PbCsCl$_{3}$ (Pm-3m), on the lattice of CsPbBr3 | PBE (remark: without LO-TO splitting) | maximum zone-center phonon frequency (no LO-TO splitting): 71 cm-1